Simulation summary

At the SevenNet-l3i5 (machine-learned potential) level, La2Rh2In [Cmce] (remark: doubtful: it relaxed to a cell whose proportions differ from the given one's by over 8%) shows a GH of 13.95 GPa, an E_VRH of 39.37 GPa, a maximum zone-centre vibrational frequency of the computational cell of 174.5 cm^-1, a Hill-averaged Poisson ratio of 0.411, a longitudinal wave velocity of the polycrystalline aggregate of 3.329 km s⁻¹ and a transverse elastic wave velocity in the polycrystal of 1.294 km s⁻¹.
According to TASK, Au substituting for Mg (Au_Mg) (site 1 of 3) in orthorhombic Mg₂ZnO₃ [Cmmm, no. 65] (1 of 16 replaced) has a cell spin magnetic moment of 0.995 μB and a maximum spin magnetic moment on a single atom of 0.530 μB.
According to BEEF-vdW, Cr substituting for vanadium (Cr_V) in monoclinic MgV₂P₂O₁₀ [C2/m, no. 12] (1 of 6 replaced) has a calculated occupied-unoccupied gap of 0.130 eV.
According to rVV10, a neutral H interstitial (Hᵢ) in tetragonal SrPtAl₆ [P4/mmm, no. 123] (calculated in a cell of 32 atoms) has a density of electronic states g(E) within roughly 0.4 eV on either side of the Fermi level of 0.282 states/eV per atom.
According to r²SCAN+SOC, Pt substituting for Pd (Pt_Pd) (site 6 of 7) in triclinic Pd₁₃B₂ [P-1, no. 2] (1 of 26 replaced) has a density of electronic states g(E) within roughly 0.4 eV on either side of the Fermi level of 0.922 states/eV per atom.
According to MS-PBEl, trigonal CaScCu₂Ge₂ [P-3m1, no. 164] has a density of electronic states g(E) within roughly 0.4 eV on either side of the Fermi level of 0.347 states/eV per atom.
At the PBEsol level, the (10-10) surface plane of trigonal Ti₃TaNb₂Ru₆ [P-3m1, no. 164] (7.6 Å thin film) shows a density of electronic states g(E) within roughly 0.2 eV on either side of the Fermi level of 0.759 states/eV per atom.
At the HSE06 level, orthorhombic Cs₄HBr₃ [Cmmm, no. 65] shows a calculated widest DOS gap near the Fermi level EF of 4.042 eV and a calculated occupied-unoccupied gap of 4.042 eV.
According to r²SCAN, Sc substituting for Ti (Sc_Ti) (7-fold site) in tetragonal Ti₅Se₄ [I4/m, no. 87] (1 of 15 replaced) has a substitutional energy of -0.42 eV.
At the r²SCAN level, the (110) surface plane of tetragonal HfPd₂Ag [P4/mmm, no. 123] (12.0 Å thin film) shows a nearest-neighbor distance averaged over all atoms of 2.735 Å, an extent of the slab's atomic coordinates along the surface normal of 9.853 Å and a shortest interatomic contact of 2.663 Å.
According to MS1, Y3Ir2Pd [Cmmm] has a density of electronic states g(E) within roughly 0.4 eV on either side of the Fermi level of 0.422 states/eV per atom.
At the PBEsol level, Yb substituting for Sc (Yb_Sc) in cubic LiScAuAl [F-43m, no. 216] (1 of 8 replaced) (remark: 4f levels left out) shows a calculated widest DOS gap near the Fermi level EF of 0.423 eV and a calculated occupied-unoccupied gap of 0.000 eV.
At the HSE06 level, BaAu2SnSe3S [P1] shows a CBM effective mass of 0.37 m0.
According to HISS, the (110) surface plane of monoclinic Pd₄AuSn [C2/m, no. 12] (14.2 Å thin film) has a workfunction of 4.73 eV.
At the PBEsol level, a slab cut parallel to the (001) plane of CaIn₂Ir₄Sn₄ (film thickness ~14 Å, plane indexed on the ordered lattice) shows a workfunction of 4.69 eV.
According to HSE06+D3, monoclinic NaTaOCl₄ [C2/m, no. 12] has a CBM effective mass of 1.27 m0.
According to HSE06, the (001) surface plane of orthorhombic MoRu₆Al₅ [Immm, no. 71] (6.3 Å thin film) has a workfunction of 4.72 eV.
At the r²SCAN+SOC level, Mg5In4Al [P4/mmm] shows a density of electronic states g(E) within roughly 0.2 eV on either side of the Fermi level of 0.342 states/eV per atom.
According to PBEsol, Mn substituting for Ir (Mn_Ir) (site 1 of 3) in orthorhombic La₂TiIr₄Ge₃ [C222, no. 21] (1 of 12 replaced) has a substitutional energy of 1.07 eV.
According to PBEsol, the (110) surface of V2MoFe [Fm-3m] (4.1 Å film) has a density of electronic states g(E) within roughly 0.2 eV on either side of the Fermi level of 1.337 states/eV per atom.
At the r²SCAN level, rhombohedral Zr₃S₂Se₄ [R3, no. 146] shows a hole effective mass (harmonic mean over directions) of 0.638 m0.
According to PBEsol, Sb substituting for Ge (Sb_Ge) in tetragonal Na₂CdGeSe₄ [I-4, no. 82] (1 of 4 replaced) has a substitutional energy of 1.20 eV.
According to MACE-MPA-0 (machine-learned potential), orthorhombic ordered MoIn₀.₅Ga₀.₅O₄ [Imm2, no. 44] has a transverse elastic wave velocity in the polycrystal of 3.433 km s⁻¹ and a θD from the mean sound velocity of 502.3 K.
At the r²SCAN+D3(BJ) level, Mo substituting for Hf (Mo_Hf) (13-fold site) in tetragonal Hf₃Te₂ [I4/mmm, no. 139] (1 of 15 replaced) shows a lattice constant a of 3.657 Å, a c of 18.18 Å, a ⟨d⟩ from the doped site to its 13 NNs of 3.180 Å and a relative change in mean atomic volume of -1.396 %.